First-principles data

With DFT-r2SCAN, we obtain for Y8SiSe3S4 (R-3m, No. 166) an average partial charge on yttrium by Bader partitioning of 1.72 e, an average partial charge on silicon by Bader partitioning of -2.24 e, an average partial charge on selenium by Bader partitioning of -1.56 e and an average partial charge on sulfur by Bader partitioning of -1.72 e.
With DFT-r2SCAN, we obtain for Ni2InGa5 (Immm, No. 71) an average partial charge on nickel by Bader partitioning of -0.56 e, an average partial charge on indium by Bader partitioning of 0.48 e and an average partial charge on gallium by Bader partitioning of 0.13 e.
With DFT-r2SCAN, we obtain for Ti5Pd4Pt (P4/mmm) an average partial charge on titanium by Bader partitioning of 1.29 e, an average partial charge on palladium by Bader partitioning of -1.25 e and an average partial charge on platinum by Bader partitioning of -1.45 e.
Calculations on MgGaAlTe4 (I-4, No. 82) with r2SCAN+rVV10 yield an average partial charge on magnesium by Bader partitioning of 1.59 e, an average partial charge on gallium by Bader partitioning of 0.71 e, an average partial charge on aluminum by Bader partitioning of 1.99 e and an average partial charge on tellurium by Bader partitioning of -1.07 e.
Calculations on Zn2In3Ga7 (P2/m) with DFT-r2SCAN yield an average partial charge on zinc by Bader partitioning of -0.10 e, an average partial charge on indium by Bader partitioning of 0.26 e and an average partial charge on gallium by Bader partitioning of -0.08 e.
With DFT-r2SCAN, we obtain for ScRuCuGa (F-43m, No. 216) an average partial charge on scandium by Bader partitioning of 1.50 e, an average partial charge on ruthenium by Bader partitioning of -1.18 e, an average partial charge on copper by Bader partitioning of -0.39 e and an average partial charge on gallium by Bader partitioning of 0.07 e.
Calculations on Y2Au3Si (Fmmm, No. 69) with DFT-r2SCAN yield an average partial charge on yttrium by Bader partitioning of 1.84 e, an average partial charge on gold by Bader partitioning of -1.20 e and an average partial charge on silicon by Bader partitioning of -0.08 e.
Calculations on CsCuCl3 (C2/c, No. 15) with r2SCAN+U+rVV10 yield an average partial charge on cesium by Bader partitioning of 0.88 e, an average partial charge on copper by Bader partitioning of 1.02 e and an average partial charge on chlorine by Bader partitioning of -0.63 e.